Relaxed structures from a DFT study of these cases:
- a single Cu adatom on TiN(111), with a full layer of NH in the places of the next N
- a 2-atom Cu cluster on TiN(111), with a full layer of NH in the places of the next N
- a 3-atom Cu cluster on TiN(111), with a full layer of NH in the places of the next N
- a 4-atom Cu cluster on TiN(111), with a full layer of NH in the places of the next N
- a 5-atom Cu cluster on TiN(111), with a full layer of NH in the places of the next N
- a 6-atom Cu cluster on TiN(111), with a full layer of NH in the places of the next N

They can include metastable forms and reference structures, such as a clean host or a free molecule. Learned potentials proposed many of the starting structures, and made any amorphous part.

A slab (Cu5H12N48O12Ti48), relaxed in r2SCAN+rVV10 with the first 48 atoms held:
125
Lattice="10.3475 0 0 -5.1737 8.9612 0 0 0 28.9" pbc="T T F"
O 1.725 0 2
O 6.898 0 2
O -0.862 1.494 2
O 4.311 1.494 2
O 1.725 2.987 2
O 6.898 2.987 2
O -0.862 4.481 2
O 4.311 4.481 2
O -3.449 5.974 2
O 1.725 5.974 2
O -0.862 7.468 2
O 4.311 7.468 2
Ti 3.449 0 2.95
Ti 8.623 0 2.95
Ti 0.862 1.494 2.95
Ti 6.036 1.494 2.95
Ti -1.725 2.987 2.95
Ti 3.449 2.987 2.95
Ti 0.862 4.481 2.95
Ti 6.036 4.481 2.95
Ti -1.725 5.974 2.95
Ti 3.449 5.974 2.95
Ti -4.312 7.468 2.95
Ti 0.862 7.468 2.95
N 0 0 4.17
N 5.174 0 4.17
N 2.587 1.494 4.17
N 7.761 1.494 4.17
N 0 2.987 4.17
N 5.174 2.987 4.17
N -2.587 4.481 4.17
N 2.587 4.481 4.17
N 0 5.974 4.17
N 5.174 5.974 4.17
N -2.587 7.468 4.17
N 2.587 7.468 4.17
Ti 1.725 0 5.389
Ti 6.898 0 5.389
Ti -0.862 1.494 5.389
Ti 4.311 1.494 5.389
Ti 1.725 2.987 5.389
Ti 6.898 2.987 5.389
Ti -0.862 4.481 5.389
Ti 4.311 4.481 5.389
Ti -3.449 5.974 5.389
Ti 1.725 5.974 5.389
Ti -0.862 7.468 5.389
Ti 4.311 7.468 5.389
N 3.45 0 6.617
N 8.618 0 6.608
N 0.864 1.495 6.604
N 6.035 1.492 6.617
N -1.725 2.987 6.604
N 3.452 2.983 6.607
N 0.862 4.484 6.605
N 6.036 4.477 6.605
N -1.722 5.978 6.607
N 3.448 5.974 6.604
N -4.309 7.466 6.604
N 0.861 7.469 6.617
Ti 0.006 0 7.805
Ti 2.582 1.508 7.834
Ti 7.773 1.493 7.831
Ti 0 2.99 7.817
Ti 5.165 2.997 7.838
Ti 2.586 4.481 7.812
Ti 7.76 4.48 7.812
Ti -0.009 5.964 7.838
Ti 5.174 5.971 7.816
Ti -2.592 7.452 7.834
Ti 2.599 7.467 7.831
Ti 5.176 0 7.867
N 1.735 0 9.035
N -0.858 1.488 9.039
N 1.726 3 9.047
N 6.891 2.976 9.044
N -0.87 4.482 9.049
N 4.304 4.479 9.049
N 1.718 5.984 9.044
N 6.9 5.961 9.047
N 4.316 7.473 9.039
N 6.913 0 9.062
N 4.307 1.506 9.065
N -0.867 7.455 9.065
Ti 0.832 1.49 10.234
Ti -1.712 3.018 10.233
Ti 3.461 5.943 10.233
Ti 6.006 7.471 10.234
Ti 3.438 0 10.285
Ti 8.63 0 10.292
Ti 6.036 1.499 10.314
Ti 3.447 2.986 10.306
Ti 0.88 4.46 10.251
Ti 6.053 4.501 10.251
Ti -1.726 5.975 10.306
Ti 0.863 7.462 10.314
N 5.198 0 11.274
N -0.002 2.989 11.345
N 5.172 5.972 11.345
N 0.011 0 11.353
N 2.566 1.501 11.4
N 7.782 1.508 11.408
N 2.58 4.492 11.361
N 7.753 4.469 11.361
N -2.608 7.46 11.4
N 2.608 7.453 11.408
N 5.159 2.971 11.453
N -0.015 5.99 11.453
H 2.086 1.522 12.301
H 8.037 1.941 12.294
H 5.398 3.4 12.346
H 0.226 5.56 12.345
H 2.865 7.02 12.294
H -3.089 7.441 12.3
H 10.312 0 12.369
H -0.004 2.979 12.361
H -2.562 4.506 12.376
H 2.612 4.457 12.376
H 5.17 5.983 12.361
Cu 6.896 0 12.517
Cu 4.339 1.27 12.577
Cu -0.835 7.687 12.575
H 7.138 0 14.131
Cu -1.936 8.958 14.304
Cu 0.356 8.959 14.351

A slab (Cu6H12N48O12Ti48), relaxed in r2SCAN+rVV10 with the first 48 atoms held:
126
Lattice="10.3475 0 0 -5.1737 8.9612 0 0 0 28.9" pbc="T T F"
O 1.725 0 2
O 6.898 0 2
O -0.862 1.494 2
O 4.311 1.494 2
O 1.725 2.987 2
O 6.898 2.987 2
O -0.862 4.481 2
O 4.311 4.481 2
O -3.449 5.974 2
O 1.725 5.974 2
O -0.862 7.468 2
O 4.311 7.468 2
Ti 3.449 0 2.95
Ti 8.623 0 2.95
Ti 0.862 1.494 2.95
Ti 6.036 1.494 2.95
Ti -1.725 2.987 2.95
Ti 3.449 2.987 2.95
Ti 0.862 4.481 2.95
Ti 6.036 4.481 2.95
Ti -1.725 5.974 2.95
Ti 3.449 5.974 2.95
Ti -4.312 7.468 2.95
Ti 0.862 7.468 2.95
N 0 0 4.17
N 5.174 0 4.17
N 2.587 1.494 4.17
N 7.761 1.494 4.17
N 0 2.987 4.17
N 5.174 2.987 4.17
N -2.587 4.481 4.17
N 2.587 4.481 4.17
N 0 5.974 4.17
N 5.174 5.974 4.17
N -2.587 7.468 4.17
N 2.587 7.468 4.17
Ti 1.725 0 5.389
Ti 6.898 0 5.389
Ti -0.862 1.494 5.389
Ti 4.311 1.494 5.389
Ti 1.725 2.987 5.389
Ti 6.898 2.987 5.389
Ti -0.862 4.481 5.389
Ti 4.311 4.481 5.389
Ti -3.449 5.974 5.389
Ti 1.725 5.974 5.389
Ti -0.862 7.468 5.389
Ti 4.311 7.468 5.389
N 8.62 0.001 6.61
N 0.864 1.497 6.603
N 6.036 1.493 6.612
N -1.72 2.987 6.611
N 3.456 2.992 6.611
N 0.866 4.481 6.608
N 6.036 4.478 6.616
N -1.73 5.972 6.608
N 3.448 5.975 6.609
N 0.859 7.467 6.606
N 6.031 7.468 6.607
N -1.729 8.958 6.607
Ti 0.001 0.014 7.82
Ti 2.589 1.499 7.816
Ti 7.755 1.501 7.843
Ti 0.019 2.988 7.837
Ti -2.576 4.465 7.849
Ti 2.597 4.483 7.843
Ti -0.003 5.97 7.822
Ti 5.16 5.982 7.839
Ti -2.6 7.467 7.827
Ti 2.573 7.468 7.823
Ti -0.01 8.952 7.831
Ti 5.175 2.977 7.852
N 1.712 -0.001 9.045
N 6.891 0 9.044
N -0.867 1.502 9.043
N 1.728 2.99 9.05
N -0.849 4.473 9.047
N 6.89 5.971 9.043
N -0.861 7.471 9.037
N 4.314 7.474 9.049
N 4.311 1.489 9.053
N 6.905 2.98 9.078
N 4.309 4.48 9.068
N 1.736 5.978 9.051
Ti 3.444 0.022 10.241
Ti 0.858 1.476 10.234
Ti 6.052 4.515 10.21
Ti -1.7 5.994 10.213
Ti 3.466 8.936 10.229
Ti 6.055 1.464 10.284
Ti -1.705 2.971 10.279
Ti 3.392 2.991 10.25
Ti 0.848 4.505 10.269
Ti 3.474 5.977 10.331
Ti 0.862 7.473 10.283
Ti 6.033 7.457 10.328
N -2.567 4.493 11.346
N -0.01 5.993 11.35
N -0.011 0.023 11.361
N 2.569 1.49 11.366
N 7.752 1.478 11.422
N 2.582 4.48 11.393
N 5.169 6.022 11.364
N -2.6 7.438 11.43
N 2.58 7.481 11.355
N -0.022 8.948 11.362
N 0.018 3.028 11.49
N 5.117 2.863 11.569
H 4.476 2.257 12.092
H 0.637 2.653 12.215
H -2.558 5.057 12.21
H 8.083 1 12.261
H -2.118 7.702 12.287
H -0.02 0.085 12.377
H 2.517 1.39 12.377
H 2.359 4.462 12.386
H -0.026 5.977 12.367
H 2.615 7.456 12.37
H 0.043 8.933 12.376
Cu 4.921 4.545 12.587
Cu 6.715 2.777 12.738
Cu 6.289 6.573 12.834
Cu -1.334 3.414 12.868
Cu 6.879 4.721 14.153
H -3.437 6.378 14.277
Cu 7.921 2.731 14.783

A slab (Cu6H12N48O12Ti48), relaxed in r2SCAN+rVV10 with the first 48 atoms held:
126
Lattice="10.3475 0 0 -5.1737 8.9612 0 0 0 28.9" pbc="T T F"
O 1.725 0 2
O 6.898 0 2
O -0.862 1.494 2
O 4.311 1.494 2
O 1.725 2.987 2
O 6.898 2.987 2
O -0.862 4.481 2
O 4.311 4.481 2
O -3.449 5.974 2
O 1.725 5.974 2
O -0.862 7.468 2
O 4.311 7.468 2
Ti 3.449 0 2.95
Ti 8.623 0 2.95
Ti 0.862 1.494 2.95
Ti 6.036 1.494 2.95
Ti -1.725 2.987 2.95
Ti 3.449 2.987 2.95
Ti 0.862 4.481 2.95
Ti 6.036 4.481 2.95
Ti -1.725 5.974 2.95
Ti 3.449 5.974 2.95
Ti -4.312 7.468 2.95
Ti 0.862 7.468 2.95
N 0 0 4.17
N 5.174 0 4.17
N 2.587 1.494 4.17
N 7.761 1.494 4.17
N 0 2.987 4.17
N 5.174 2.987 4.17
N -2.587 4.481 4.17
N 2.587 4.481 4.17
N 0 5.974 4.17
N 5.174 5.974 4.17
N -2.587 7.468 4.17
N 2.587 7.468 4.17
Ti 1.725 0 5.389
Ti 6.898 0 5.389
Ti -0.862 1.494 5.389
Ti 4.311 1.494 5.389
Ti 1.725 2.987 5.389
Ti 6.898 2.987 5.389
Ti -0.862 4.481 5.389
Ti 4.311 4.481 5.389
Ti -3.449 5.974 5.389
Ti 1.725 5.974 5.389
Ti -0.862 7.468 5.389
Ti 4.311 7.468 5.389
N 0.86 1.489 6.61
N 6.033 1.497 6.61
N -1.727 2.991 6.61
N 3.451 2.989 6.613
N 0.867 4.48 6.61
N 6.034 4.482 6.621
N -1.728 5.974 6.613
N 3.451 5.974 6.621
N 0.867 7.467 6.61
N 6.034 7.465 6.621
N -1.727 8.957 6.61
N 3.45 8.958 6.613
Ti 2.582 1.485 7.838
Ti 7.756 1.499 7.839
Ti 0 2.986 7.818
Ti 0.007 5.973 7.839
Ti 0 8.96 7.818
Ti 5.168 2.986 7.851
Ti -2.583 4.484 7.851
Ti 2.589 4.474 7.851
Ti 5.173 5.972 7.888
Ti -2.584 7.462 7.851
Ti 2.588 7.472 7.851
Ti 5.168 8.96 7.851
N 1.726 0.002 9.048
N 6.903 0 9.043
N 4.308 1.496 9.043
N 9.481 1.489 9.043
N 1.729 2.985 9.043
N 6.899 2.983 9.048
N -0.864 4.485 9.044
N 1.721 5.973 9.048
N -0.865 7.462 9.043
N 4.312 4.481 9.084
N 6.897 5.973 9.084
N 4.312 7.465 9.084
Ti 3.462 0.05 10.22
Ti 0.9 1.53 10.221
Ti 6.074 1.455 10.221
Ti 8.636 2.934 10.221
Ti 0.81 4.494 10.221
Ti 0.81 7.453 10.221
Ti 3.45 2.989 10.287
Ti 6.049 4.454 10.263
Ti -1.728 5.973 10.288
Ti 3.42 5.973 10.263
Ti -4.298 7.492 10.263
Ti 3.45 8.957 10.288
N 5.174 5.973 11.304
N 2.586 1.492 11.361
N 7.76 1.493 11.361
N -0.001 2.986 11.377
N 0 5.973 11.361
N -0.001 8.96 11.377
N -0.013 0.043 11.554
N 5.161 2.942 11.554
N 2.554 4.446 11.554
N -2.542 4.469 11.555
N -2.543 7.478 11.554
N 2.554 7.5 11.554
H 0.046 0.918 12.092
H 5.219 2.067 12.092
H -1.81 3.981 12.09
H 1.767 4.056 12.091
H 1.768 7.892 12.09
H -1.813 7.966 12.09
H 5.175 5.975 12.338
H 2.577 1.473 12.379
H 7.749 1.514 12.38
H -0.001 2.985 12.397
H 0.024 5.974 12.38
H -0.001 8.96 12.397
Cu 4.002 3.945 12.829
Cu -2.821 5.974 12.835
Cu 4.001 8.005 12.832
Cu 6.31 4.011 12.878
Cu 2.902 5.974 12.879
Cu -4.039 7.936 12.881

A slab (Cu6H12N48O12Ti48), relaxed in RPBE with the first 48 atoms held:
126
Lattice="10.3475 0 0 -5.1737 8.9612 0 0 0 28.9" pbc="T T F"
O 1.725 0 2
O 6.898 0 2
O -0.862 1.494 2
O 4.311 1.494 2
O 1.725 2.987 2
O 6.898 2.987 2
O -0.862 4.481 2
O 4.311 4.481 2
O -3.449 5.974 2
O 1.725 5.974 2
O -0.862 7.468 2
O 4.311 7.468 2
Ti 3.449 0 2.95
Ti 8.623 0 2.95
Ti 0.862 1.494 2.95
Ti 6.036 1.494 2.95
Ti -1.725 2.987 2.95
Ti 3.449 2.987 2.95
Ti 0.862 4.481 2.95
Ti 6.036 4.481 2.95
Ti -1.725 5.974 2.95
Ti 3.449 5.974 2.95
Ti -4.312 7.468 2.95
Ti 0.862 7.468 2.95
N 0 0 4.17
N 5.174 0 4.17
N 2.587 1.494 4.17
N 7.761 1.494 4.17
N 0 2.987 4.17
N 5.174 2.987 4.17
N -2.587 4.481 4.17
N 2.587 4.481 4.17
N 0 5.974 4.17
N 5.174 5.974 4.17
N -2.587 7.468 4.17
N 2.587 7.468 4.17
Ti 1.725 0 5.389
Ti 6.898 0 5.389
Ti -0.862 1.494 5.389
Ti 4.311 1.494 5.389
Ti 1.725 2.987 5.389
Ti 6.898 2.987 5.389
Ti -0.862 4.481 5.389
Ti 4.311 4.481 5.389
Ti -3.449 5.974 5.389
Ti 1.725 5.974 5.389
Ti -0.862 7.468 5.389
Ti 4.311 7.468 5.389
N 0.86 1.49 6.642
N 6.034 1.498 6.642
N -1.727 2.991 6.642
N 3.452 2.992 6.644
N 0.867 4.481 6.642
N -1.73 5.975 6.644
N 0.867 7.468 6.642
N -1.727 8.958 6.642
N 3.452 8.957 6.644
N 6.035 4.484 6.655
N 3.453 5.974 6.655
N 6.035 7.465 6.654
Ti 5.174 0.001 7.867
Ti 10.344 0 7.906
Ti 2.585 1.492 7.89
Ti 7.759 1.497 7.889
Ti 0 2.988 7.867
Ti 5.17 2.988 7.906
Ti -2.585 4.485 7.907
Ti 2.589 4.478 7.906
Ti 0.003 5.975 7.89
Ti -2.585 7.465 7.906
Ti 2.589 7.471 7.906
Ti 5.174 5.975 7.95
N 1.726 0.004 9.119
N 6.906 0 9.114
N 4.308 1.501 9.115
N 9.482 1.487 9.115
N 1.733 2.989 9.115
N 6.9 2.985 9.119
N -0.867 4.487 9.115
N 1.722 5.975 9.119
N -0.867 7.462 9.115
N 4.314 4.485 9.164
N 6.895 5.975 9.164
N 4.313 7.465 9.164
Ti 3.465 0.056 10.303
Ti 0.902 1.535 10.303
Ti 6.076 1.453 10.303
Ti 8.638 2.933 10.303
Ti 0.808 4.495 10.303
Ti 0.808 7.454 10.303
Ti 3.455 2.997 10.392
Ti 6.053 4.452 10.381
Ti -1.736 5.975 10.392
Ti 3.416 5.975 10.381
Ti -4.294 7.497 10.38
Ti 3.455 8.952 10.391
N 5.174 5.974 11.422
N 5.174 0 11.492
N 2.586 1.493 11.474
N 7.76 1.495 11.473
N 0.001 2.988 11.492
N 0.002 5.975 11.473
N -0.016 0.034 11.682
N 5.159 2.954 11.683
N -2.551 4.478 11.684
N 2.568 4.452 11.684
N -2.552 7.471 11.685
N 2.566 7.497 11.682
H 0.082 0.929 12.192
H 5.257 2.059 12.191
H -1.823 3.947 12.191
H 1.743 4.09 12.192
H 1.742 7.857 12.193
H -1.824 8.002 12.192
H 5.176 0 12.518
H 2.568 1.461 12.497
H 7.741 1.528 12.496
H 0.002 2.986 12.518
H 0.04 5.974 12.497
H 5.173 5.976 12.461
Cu 3.951 3.853 13.081
Cu 6.307 4.008 13.105
Cu -2.736 5.973 13.078
Cu 2.911 5.975 13.103
Cu -4.042 7.941 13.103
Cu 3.948 8.099 13.077

A slab (Cu6H12N48O12Ti48), relaxed in PBEsol with the first 48 atoms held:
126
Lattice="10.3475 0 0 -5.1737 8.9612 0 0 0 28.9" pbc="T T F"
O 1.725 0 2
O 6.898 0 2
O -0.862 1.494 2
O 4.311 1.494 2
O 1.725 2.987 2
O 6.898 2.987 2
O -0.862 4.481 2
O 4.311 4.481 2
O -3.449 5.974 2
O 1.725 5.974 2
O -0.862 7.468 2
O 4.311 7.468 2
Ti 3.449 0 2.95
Ti 8.623 0 2.95
Ti 0.862 1.494 2.95
Ti 6.036 1.494 2.95
Ti -1.725 2.987 2.95
Ti 3.449 2.987 2.95
Ti 0.862 4.481 2.95
Ti 6.036 4.481 2.95
Ti -1.725 5.974 2.95
Ti 3.449 5.974 2.95
Ti -4.312 7.468 2.95
Ti 0.862 7.468 2.95
N 0 0 4.17
N 5.174 0 4.17
N 2.587 1.494 4.17
N 7.761 1.494 4.17
N 0 2.987 4.17
N 5.174 2.987 4.17
N -2.587 4.481 4.17
N 2.587 4.481 4.17
N 0 5.974 4.17
N 5.174 5.974 4.17
N -2.587 7.468 4.17
N 2.587 7.468 4.17
Ti 1.725 0 5.389
Ti 6.898 0 5.389
Ti -0.862 1.494 5.389
Ti 4.311 1.494 5.389
Ti 1.725 2.987 5.389
Ti 6.898 2.987 5.389
Ti -0.862 4.481 5.389
Ti 4.311 4.481 5.389
Ti -3.449 5.974 5.389
Ti 1.725 5.974 5.389
Ti -0.862 7.468 5.389
Ti 4.311 7.468 5.389
N 0.86 1.49 6.598
N 6.034 1.498 6.598
N -1.727 2.992 6.598
N 3.451 2.991 6.6
N 0.867 4.481 6.598
N 6.035 4.483 6.609
N -1.729 5.974 6.6
N 3.452 5.974 6.609
N 0.867 7.468 6.598
N 6.035 7.466 6.609
N -1.727 8.957 6.598
N 3.451 8.958 6.6
Ti 5.174 0.001 7.799
Ti 10.343 0 7.833
Ti 2.585 1.491 7.816
Ti 7.759 1.498 7.816
Ti 0 2.988 7.799
Ti 5.169 2.988 7.833
Ti -2.584 4.485 7.833
Ti 2.589 4.477 7.833
Ti 0.004 5.975 7.816
Ti -2.584 7.464 7.833
Ti 2.59 7.473 7.833
Ti 5.174 5.975 7.862
N 1.727 0.005 9.016
N 6.905 0 9.012
N 4.309 1.5 9.012
N 9.483 1.488 9.012
N 1.731 2.988 9.012
N 6.901 2.983 9.016
N -0.865 4.486 9.012
N 1.72 5.975 9.016
N -0.866 7.463 9.012
N 4.313 4.484 9.054
N 6.895 5.975 9.053
N 4.313 7.465 9.054
Ti 8.624 0 10.243
Ti 3.463 0.056 10.174
Ti 0.903 1.533 10.174
Ti 6.077 1.455 10.174
Ti 8.637 2.933 10.174
Ti 3.45 2.989 10.243
Ti 0.808 4.497 10.174
Ti 6.05 4.457 10.222
Ti -1.726 5.975 10.244
Ti 3.422 5.975 10.222
Ti -4.297 7.492 10.222
Ti 0.808 7.453 10.174
N 5.174 0.001 11.344
N 2.588 1.496 11.317
N 7.762 1.493 11.317
N 0 2.987 11.344
N -0.002 5.975 11.317
N 5.174 5.974 11.27
N -0.007 0.058 11.519
N 5.166 2.93 11.519
N 2.541 4.446 11.519
N -2.533 4.459 11.518
N -2.533 7.49 11.519
N 2.541 7.504 11.519
H 0.042 0.968 12.026
H 5.214 2.02 12.025
H -1.767 3.963 12.024
H 1.729 4.03 12.025
H 1.729 7.922 12.024
H -1.768 7.987 12.024
H 2.574 1.471 12.344
H 7.748 1.517 12.344
H 0.027 5.975 12.344
H 5.174 5.974 12.321
H 5.174 0 12.373
H 0 2.987 12.373
Cu 3.999 3.939 12.731
Cu -2.821 5.974 12.732
Cu 3.998 8.011 12.732
Cu 6.311 4.006 12.796
Cu 2.902 5.975 12.796
Cu -4.038 7.94 12.797
